First-principles data

| Formula | System | Functional | Remark | Result |
|---|---|---|---|---|
| V solute at the (11$\bar{2}$1)[1$\bar{1}$00] symmetrical tilt grain boundary in hcp Ru | one solute per 0.84 nm² of boundary area | GGA-PBEsol | the same calculation in r2SCAN missed its lab check | minimum segregation energy over all sites, relative to a substitutional site in bulk Ru (negative if bound) -0.31 eV |
| Al solute at the coincidence interface between Ru(0001) and Ti(0001) | 1.01 nm² of interface per solute atom, supercell with 16:13 surface cells, rotation angle 13.9°, in-plane strains in Ti of 2.2% and 2.2% | RPBE | not checked against measurements; an idealized interface, with no sites tried inside the Ti | minimum segregation energy over all sites, relative to a substitutional site in bulk Ru (negative if bound) -0.32 eV |
| Pd at the coincidence interface of Ru(0001) with Ti-terminated TiN(111) | substituting on the most open Ru site, one solute atom per 1.01 nm², matched at 16:13 surface cells, rotated by 13.9°, TiN strained by 0.3% and 0.3% | r²SCAN | not checked against measurements; an idealized interface, with no sites tried inside the TiN | segregation energy ΔE$_{seg}$ from a bulk Ru substitutional site (negative if bound) -0.54 eV |
| Ru(0001)/β-Si$_3$N$_4$(0001) CSL heterointerface containing Pt | 1.58 nm² of interface per solute atom, surface cell ratio 25:3, relative rotation 30°, residual Si$_3$N$_4$ strain 2.6% / 2.6% | GGA-PBEsol | not checked against measurements; an idealized interface, with no sites tried inside the Si3N4 | minimum segregation energy over all sites, relative to a substitutional site in bulk Ru (negative if bound) -0.65 eV |
| Zr-segregated Ru(0001)/TaN(0001) coincidence interface, with TaN in the WC prototype and Ta-terminated | 1.01 nm² of interface per solute atom, surface cell ratio 16:13, relative rotation 13.9°, residual TaN strain 2.2% / 2.2% | GGA-PBEsol | not checked against measurements; an idealized interface, with no sites tried inside the TaN | minimum segregation energy over all sites, relative to a substitutional site in bulk Ru (negative if bound) -0.35 eV |